Task: estimate the derived from displacements and Berry phases for the dielectric response (r2SCAN+U) result for triclinic Mn₆Ti₅Ge₇O₃₀ [P1̄].
Answer: wavenumber of the lowest infrared-active vibration 48 cm⁻¹

In experiments on InAs (F-43m), the bulk modulus is 59.1 GPa (300 K, average of literature values).
Q: What does r2SCAN+rVV10 give for rhombohedral InAs [R3m]?
A: The incompressibility is 60 GPa.

Task: estimate the DFT (r2SCAN) result for the (100) surface of NaCdAs [Pbca].
Answer: E_surf 0.54 J/m^2

Q: What does DFT (r2SCAN) give for monoclinic Cu₅MgGe₂O₈ [C2/m]?
A: The cell volume per atom is 11.0 Å3/atom.

Q: What does DFT (LDA) give for rhombohedral CoNi₂Sb₃ [R3̄c]?
A: The cell volume per atom is 16.1 Å3/atom.

Task: estimate the r2SCAN, on the structure from r2SCAN result for NaAsP2O7 [P1].
Answer: electronic contribution to the dielectric constant (r2SCAN) 2.97

Task: estimate the r2SCANh, of the electrons alone, at long wavelengths result for hexagonal IrTa₃O₉ [P6₃22].
Answer: Δn 0.141 and n 2.411

Q: What does DFT (r2SCAN) give for tetragonal LaInTe [P4/nmm]?
A: The electron-phonon resistivity at 300 K is 63.7 micro-ohm cm.

Q: What does DFT (r2SCAN) give for YbMgB24C4 [Imm2]?
A: The magnetization M is 0.00 Bohr magnetons per atom.

Q: What does DFT (r2SCAN) give for orthorhombic HoBeB₄ [Cmmm]?
A: The volumetric mass density is 6.44 g/cc, the signed distance to the hull of all other phases (positive above) is 55 meV/atom and the Fermi-level density of states is 0.11 per eV per atom.

Task: estimate the r2SCAN+rVV10 result for tetragonal NaAgI₂ [P4/mmm].
Answer: computed bandgap energy 1.24 eV

Task: estimate the DFT (r2SCAN) result for Fe4Co4Al5Si3 [P-43m].
Answer: shear modulus μ 160 GPa and Young's modulus of elasticity 390 GPa

Task: estimate the DFT (r2SCAN) result for Sc3ZrN4 [Pm-3m].
Answer: electrical resistivity of a square nanowire 8 nm wide at 300 K (r2SCAN) 25.3 micro-ohm cm

Q: What does r2SCAN+rVV10 give for trigonal TiSeS [P3m1]?
A: The volumetric mass density is 4.23 g/cc, the signed distance to the hull of all other phases (positive above) is 0 meV/atom, the atomization energy per atom is 4.98 eV per atom and the Fermi-level density of states is 0.06 per eV per atom.

Q: What does DFT (r2SCAN) give for Ca2YCu2Si2S [R-3m]?
A: The cell volume per atom is 20.4 Å3/atom.

Q: What does phonons alone in r2SCAN, at 300 K give for hexagonal Tb₂MgCu₆Al₉ [P6/mmm]?
A: The electron λ_mfp (300 K, r2SCAN) is 16.9 nm.

Q: What does DFT (r2SCAN) give for tetragonal TiCd₂Sb [P4/nmm]?
A: The volumetric mass density is 7.41 g/cc, the signed distance to the hull of all other phases (positive above) is 167 meV/atom, the atomization energy per atom is 2.46 eV per atom and the Fermi-level density of states is 0.45 per eV per atom.

Task: estimate the HSEsol, of the electrons alone, at long wavelengths result for orthorhombic BeAl₃As₃S [Pmn2₁].
Answer: Δn 0.052 and n 2.744

Q: What does r2SCAN+rVV10 give for triclinic RuMo₂Te₄ [P1̄]?
A: The shear modulus μ is 27 GPa and the Young's modulus of elasticity is 67 GPa.

Q: What does DFT (r2SCAN) give for the (10-1) surface of BeCo2N2 [Pm] (remark: may be polar)?
A: The E_surf is 1.00 J/m^2.

Q: What does DFT (r2SCAN) give for trigonal Pt₃Cu₂ZnH₂ [P3̄m1]?
A: The formation energy from the elements is -0.05 eV per atom.

Task: estimate the an optimally tuned hybrid with spin-orbit coupling result for CdZn4O5 [I-4].
Answer: computed bandgap energy 2.41 eV

Q: What does Meep, on r2SCAN with the gap of G₀W₀@r2SCAN give for tetragonal Sc₃TiRh₄AsTe₃ [P4̄2m] (gap: G0W0, wavelength: 365, period: 100, width: 30, height: 150)?
A: The wire grid polarizer contrast ratio at 365 nm is 36.1 dB and the 365 nm transmittance as a wire-grid polarizer is 63 %.

Q: What does r2SCAN+U give for tetragonal Cs₂TlCu₃O₃ [I4̄]?
A: The computed smallest valence-to-conduction band separation at the same k-point is 1.27 eV and the computed energy gap including spin-orbit interaction is 1.17 eV.